Computed values

According to PBEsol+D3(BJ), an isolated sheet of 4H-PbI2 (3 layers) has a CBM depth below vacuum of 3.73 eV.
At the GGA-PBEsol level, the Sn(Ge)× defect in ordered Sn0.25Ge0.125Si0.625 [#111] (32-atom cell) shows a computed widest band gap in the vicinity of the Fermi level of 0.313 eV and a computed electronic gap between occupied and empty levels of 0.313 eV.
At the GGA-PBE level, the Va(Si)× defect (site 3 of 3) in ordered Ge1.5Si1.5N4 [#6] (28-atom cell) (remark: doubtful) shows a total spin moment per cell of 1.945 μB and a largest local spin magnetic moment μ_spin of 0.605 μB.
At the HSE06@PBE level, the (100) facet of theta-Al2O3 (5.8 Å film) shows a computed direct gap E_g,dir of 6.076 eV. Experimentally, bulk Al2O3 (α, R-3c) has a band gap of 8.7 eV (single crystal).